Calculated properties

compound & case & theory & remark & result \\
\hline
gas-phase silylation Co(acac)2 + Si2H6 → Co(SiH3)(acac) + SiH3OC(CH3)(CHC(CH3)(O)) & acac: acetylacetonate & PBE0-D3(BJ)//ωB97X-D3(BJ) & not checked against measurements & reaction enthalpy at 298 K 137.1 kJ/mol \\
gas-phase reaction MoOF4 + Si(OSiH3)3 → MoF4 + Si(O)(OSiH3)3 & second reactant: a molecular model of an E′ centre, which is a threefold Si with an unpaired electron; surface modeled: silica & PW6B95-D3(BJ)//ωB97X-D3(BJ) & not checked against measurements; the pair has a much lower bound form, so the molecule may stay on the site instead & reaction enthalpy at 298 K 58.9 kJ/mol \\
gas-phase ligand exchange Mo(N(CH3)2)4 + AlCl3 → Mo(N(CH3)2)3Cl + Al(N(CH3)2)Cl2 & - & PBE0-D3(BJ)//ωB97X-D3(BJ) & not checked against measurements & reaction enthalpy at 298 K -13.5 kJ/mol \\
gas-phase abstraction reaction of Cl atoms with Si(CH$_{3}$)$_{4}$ to give Si(CH$_{2}$)(CH$_{3}$)$_{3}$ and HCl & - & r2SCAN-D4//ωB97X-D3(BJ) & - & reaction enthalpy at 298 K -22.3 kJ/mol \\
protolytic elimination of HCl from WO(OH)3Cl + H2O to form WO(OH)4 in the gas phase & - & r2SCAN-D4//ωB97X-D3(BJ) & the same calculation in ωB97M-V missed its lab check on transition metals' reaction enthalpies & reaction enthalpy at 298 K 22.9 kJ/mol \\
gas-phase oxidative addition TaHCp2 + GeH4 → TaH2(GeH3)Cp2 & - & ωB97M-V//ωB97X-D3(BJ) & this method missed its lab check on transition metals' reaction enthalpies; strong spin-orbit coupling is left out & reaction enthalpy at 298 K -154.9 kJ/mol; Gibbs energy of reaction at 100 °C and 1 bar -93.7 kJ/mol; Gibbs energy of reaction at 200 °C and 1 bar -76.9 kJ/mol; Gibbs energy of reaction at 300 °C and 1 bar -60.1 kJ/mol; Gibbs energy of reaction at 400 °C and 1 bar -43.4 kJ/mol \\
the gas-phase abstraction Ir(Me-amd)(CO)2 + OH → Ir(CH3NC(CH3)NCH2)(CO)2 + H2O & Me-amd: N,N'-dimethylacetamidinate & PW6B95-D3(BJ)//ωB97X-D3(BJ) & the same calculation in ωB97M-V missed its lab check on transition metals' reaction enthalpies & reaction enthalpy at 298 K -126.4 kJ/mol \\
silylation Ta((CH$_{3}$)$_{3}$CN)(N(CH$_{3}$)$_{2}$)3 + SiHCl$_{3}$ → Ta((CH$_{3}$)$_{3}$CN)(N(CH$_{3}$)$_{2}$)2(SiCl$_{3}$) + HN(CH$_{3}$)$_{2}$ in the gas phase & - & PBE0-D3(BJ)//ωB97X-D3(BJ) & not checked against measurements & reaction enthalpy at 298 K 32.0 kJ/mol \\
the gas-phase reaction HfCp2Cl2 + cyclo[NHSiH2NHSiH2] → Hf(NHSiH2NHSiH2(cyclo[CHCHCHCHCH]))CpCl2 & second reactant: a molecular model of a silazane ring of two Si; surface modeled: silicon nitride & PW6B95-D3(BJ)//ωB97X-D3(BJ) & not checked against measurements; the new group bends back onto the metal, which a surface may not allow; a structure keeps a stray imaginary mode & reaction enthalpy at 298 K -10.2 kJ/mol \\
gas-phase reaction MoO2(acac)2 + Si(NH2)3 → MoO(acac)2 + Si(O)(NH2)3 & second reactant: a molecular model of a K centre, which is a threefold Si with an unpaired electron; surface modeled: silicon nitride; acac: acetylacetonate & PW6B95-D3(BJ)//ωB97X-D3(BJ) & not checked against measurements; the pair has a much lower bound form, so the molecule may stay on the site instead & reaction enthalpy at 298 K 7.6 kJ/mol \\
gas-phase protolysis Ti(N(CH3)2)3Cp + HCOOH → Ti(N(CH3)2)2(HCOO)Cp + HN(CH3)2 & - & PBE0-D3(BJ)//ωB97X-D3(BJ) & the same calculation in ωB97M-V missed its lab check on transition metals' reaction enthalpies & reaction enthalpy at 298 K -70.3 kJ/mol \\
gas-phase reaction HfCp2Cl2 + SiH(OSiH3)3 → HfHCpCl2 + Si(OSiH3)3(cyclo[CHCHCHCHCH]) & second reactant: a molecular model of a hydride; surface modeled: silica & PBE0-D3(BJ)//ωB97X-D3(BJ) & not checked against measurements & reaction enthalpy at 298 K 135.2 kJ/mol \\
the gas-phase protolysis SiH2I2 + HBr → SiH2BrI + HI & - & r2SCAN-D4//ωB97X-D3(BJ) & - & reaction enthalpy at 298 K -9.7 kJ/mol \\
the gas-phase protolysis Nb(NH2)2F3 + NH3 → Nb(NH2)3F2 + HF & - & CCSD(T)//ωB97X-D3(BJ) & the same calculation in ωB97M-V missed its lab check on transition metals' reaction enthalpies & reaction enthalpy at 298 K 81.1 kJ/mol \\
gas-phase ligand exchange Sc(acac)3 + BH3 → ScH(acac)2 + BH2OC(CH3)(CHC(CH3)(O)) & acac: acetylacetonate & r2SCAN-D4//ωB97X-D3(BJ) & not checked against measurements & reaction enthalpy at 298 K 73.6 kJ/mol \\
gas-phase ligand exchange Ti(CH3)2Cp2 + AlCl3 → Ti(CH3)Cp2Cl + Al(CH3)Cl2 & - & r2SCAN-D4//ωB97X-D3(BJ) & not checked against measurements & reaction enthalpy at 298 K -51.3 kJ/mol \\